First-principles data

monoclinic Ga2O3, Va_Ga-Al_Ga, charge -1, spin 1, on the Ga site with 4 O at a mean 1.84 Å and the Ga site with 4 O at a mean 1.84 Å, about C2h symmetry, nucleus: Ga with 6 O at 1.92 to 2.09 Å, 1.97 Å from the atom with the most spin, mean of 4 alike
functional: DD-PBE0 on HSE06 geometries
C_Q(⁶⁹Ga): 12.0 MHz
net unpaired spin inside the atomic Voronoi polyhedron: -0.006 electrons

wurtzite GaN (P63mc), Mn on Ga's site, charge -1, spin 5/2, about C3v symmetry, nucleus: Ga with 4 N at 1.91 to 1.96 Å, 3.18 Å from the atom with the most spin, mean of 3 alike
functional: HSE06
C_Q(⁶⁹Ga): -10.6 MHz
quadrupolar asymmetry parameter η_Q: 0.01
net unpaired spin inside the atomic Voronoi polyhedron: 0.007 electrons
spin-up minus spin-down s occupation in the atom's PAW sphere: 0.002 electrons
net p-electron spin within the atom's projector augmented-wave sphere: 0.002 electrons
N_d↑ − N_d↓ in the atom's PAW sphere: 0.002 electrons

InGaZnO4 (P2/m), N on O's site next to a vacancy of Zn, Ga and Zn ordered in rows, charge -2, spin 1/2, on the O site with 2 Ga and 2 Zn at a mean 2.03 Å, about Cs symmetry, nucleus: Ga with 4 O at 1.89 to 2.05 Å and 1 N at 1.90 Å, 1.9 Å from the atom with the most spin, mean of 2 alike
functional: r2SCAN on HSE06 geometries
C_Q(⁶⁹Ga): -20.4 MHz
net unpaired spin inside the atomic Voronoi polyhedron: -0.008 electrons